First-principles data

Formula; Symmetry; Case; Method; Bulk modulus K [GPa]; observed
iron aluminum germanide (Fe₁₄AlGe); Pm-3m; -; r2SCAN; 174; -
strontium iridium germanide (SrIr₂Ge₂); I4/mmm; -; r2SCAN; 105; -
MnP-type GeNi; -; -; r2SCAN; 149; -
AuCu3-type In₃Y; -; non-spin-polarized; r2SCAN; 61; -
CuPt-ordered InGaP2; R3m; -; r2SCAN+rVV10; 78; -
Fe-Ni compound Fe₅Ni₇; C2/m; -; r2SCAN; 195; -
Li-Ir-Sn compound Li₂IrSn; F-43m; -; r2SCAN+rVV10; 105; -
Li5AlH8; Cmmm; -; r2SCAN; 30; -
MnO₁₁P₃Sr₂; P2₁/c; -; r2SCAN+U; 68; -
V-Mo compound VMo₃; Fm-3m; -; r2SCAN; 258; -
Sc-Co-Al compound Sc₃Co₂Al₉; Immm; -; r2SCAN; 101; -
Mo-Zn-Al compound MoZnAl₂; I-4m2; -; r2SCAN; 152; -
Ti3SiC; Cmcm; -; r2SCAN; 174; -
Al₂PSb; P-4m2; -; r2SCAN; 70; -
Zr-Ti-Co compound ZrTiCo₂; Fm-3m; -; r2SCAN; 142; -
hafnium zirconium carbide (HfZrC); Imma; -; r2SCAN; 142; -
Sr-Ni-Zn compound Sr₃Ni₄Zn₄; Immm; -; r2SCAN; 64; -
lutetium iridium platinum silicide (LuIrPtSi₂); P4/nmm; -; r2SCAN; 190; -
WC-type TeZr; -; -; r2SCAN; 100; -
AlSbTeZn; R3m; -; r2SCAN+rVV10; 54; -
AlTeI; P21/c; -; r2SCAN; 11; -
BaO₄S; Pnma; -; r2SCAN; 59; bulk modulus 53 GPa (barite)
Ti10Ga3Sb3; Fmm2; -; r2SCAN; 126; -
Ti6MoCo5; P4/mmm; -; r2SCAN; 161; -